Calculated properties

Calculations on KNaMnH6 in F-43m with PBEsol+SOC yield a magnetic moment per atom of 0.3 Bohr magnetons per atom.